copper diphosphide [P2$_1$/c], T = 600 K by r²SCAN → lattice thermal conductivity within one 100 nm grain (a) 1.2 W/(m K), lattice thermal conductivity within one 100 nm grain (b) 1.0 W/(m K), lattice thermal conductivity within one 100 nm grain (c) 1.2 W/(m K)
Cu2ZnSiSe4 [I-42m], at 300 K by r²SCAN → lattice thermal conductivity within one 100 nm grain (a) 2.6 W/(m K), lattice thermal conductivity within one 100 nm grain (b) 2.6 W/(m K), lattice thermal conductivity within one 100 nm grain (c) 2.1 W/(m K)
KNd$_2$NbO$_6$ [C2/m], T = 600 K by r²SCAN → lattice thermal conductivity within one 100 nm grain (a) 2.0 W/(m K), lattice thermal conductivity within one 100 nm grain (b) 2.3 W/(m K), lattice thermal conductivity within one 100 nm grain (c) 1.7 W/(m K)
Ba$_2$Zn$_2$As$_3$ [C2/m], T = 300 K by r²SCAN+rVV10 → lattice thermal conductivity within one 100 nm grain (a) 1.2 W/(m K), lattice thermal conductivity within one 100 nm grain (b) 1.8 W/(m K), lattice thermal conductivity within one 100 nm grain (c) 1.2 W/(m K)